| Compound | System | Method | Remark | Core-level Ta 4f7/2 binding-energy shift (relative to the substrate's own line) [eV] |
|---|---|---|---|---|
| bare θ-TaN(0001), ending in Ta | surface Ta atom (bonded to 3 N, and to Cl and Hf of the adsorbate; 0.1 Å above the adsorbate-free surface's top heavy atom) beside reacted HfCl4 (split into Cl2Hf (on Ta) and 2 × Cl (on Ta)), adsorbate coverage of 1.12 per nm² | RPBE ΔSCF on r2SCAN+rVV10 geometries | its lab check passed, but had no case like this; the surface is metastable, as it has a lower form; other products may be lower | -0.52 |
| Ta₂O₅ (amorphous, 4.7 surface OH per nm²) | surface Ta atom (bonded to 5 O, and to O of the adsorbate; 3.7 Å below the adsorbate-free surface's top heavy atom) beside intact adsorbed acetic acid, adsorbate coverage of 0.79 per nm² | HSE06 ΔSCF on r2SCAN+rVV10 geometries | its lab check passed, but had no case like this; one small patch, and a learned potential made the glass; the surface is metastable, as it has a lower form; at best metastable, as a reacted form is lower; less sure for a transition metal in a compound | -0.17 |